| formula | space group | case | method | result |
|---|---|---|---|---|
| SrTiSi2O7 | Cmcm | Fe atom occupying a Si lattice site, 1 in 8 | DFT (r2SCAN) | theoretical E_LUMO − E_HOMO 0.884 eV |
| ScIr2Ga4 (0001) | R-3m | 20.7 Å film | DFT (r2SCAN) | surface formation energy 1.47 J m-2 |
| SrMgSn | Pnma | - | r²SCAN+rVV10 | theoretical energy gap 0.00 eV |
| AgCu2Al (100) | Pmmn | 6.4 Å film | HSEsol | E_vac − E_F 4.78 eV |